Simulation summary

Within PBE0-D3(BJ)/SMD//B3LYP-D4 with no outer waters, the aqueous ligand substitution [Si(C₆H₅O₂)(OH)₃] + C₆H₆O₂ → [Si(C₆H₅O₂)₂(OH)₂] + H₂O (ligand, in any protonation state: catecholate) (remark: not checked against measurements, and ωB97M-V/SMD's mean absolute error on binding constants is 8.1 log units) is found to have a decimal logarithm of the equilibrium constant K at 25 °C of -2.8.
Within ωB97M-V/SMD//B3LYP-D4 with 12 explicit outer waters, the formation of [VO(H₃SiO₄)(OH)(H₂O)₃]⁺ from [VO₂(H₂O)₄]⁺ and H₄SiO₄ in aqueous solution with release of H₂O (ligand, in any protonation state: silicate) (remark: not checked against measurements, and ωB97M-V/SMD's mean absolute error on binding constants is 1.8 log units) is found to have a decimal logarithm of the equilibrium constant K at 25 °C of -3.2 and a standard free energy of reaction (ΔG°_r, 25 °C) of 18.3 kJ mol⁻¹.